Calculated properties

Br2PdSe in P-1 was studied in r2SCAN + SOC, where its r2SCAN band gap with spin-orbit coupling equals 1.08 eV.

Within DFT (r2SCAN), indium phosphate in I4_1/amd is found to have a m_e* (∥ ab) of 0.39 m_0 and an electron effective mass along c of 0.34 m_0.

Within r2SCAN+U+rVV10, Cl8Fe2NaSr in C2/m is found to have an occupation n_3d per Fe atom of 5.9, an E_F-referenced center of mass of the occupied Fe 3d partial DOS of -5.57 eV, an occupation n_3p per Cl atom of 5.6 and an E_F-referenced center of mass of the occupied Cl 3p partial DOS of -2.95 eV.

Within DFT (r2SCAN), B2GeIr5Y2 in P4/mbm is found to have an atomic volume of 14.4 Å3/atom.